## Ge_Zn-doped MgZnO₂ (Pmc21) at 12.5% site fraction, 2.6×10²¹ Ge/cm³, ordered alloy, periodic array of neutral dopants, at the undoped r2SCAN lattice, site symmetry m
DFT (r2SCAN) results
remark: not checked against measurements; the host is distorted throughout the cell; another form is close in energy, and other methods may prefer it
εa, dopant-induced strain along a with the cell relaxed: -0.345 %
strain along the b axis on full cell relaxation: 0.293 %
strain along the c axis if the cell were allowed to relax: 1.352 %
relative change in lattice parameter per unit dopant concentration: 1.64 Å³
computed lattice-strain component of ΔEg upon doping: -0.067 eV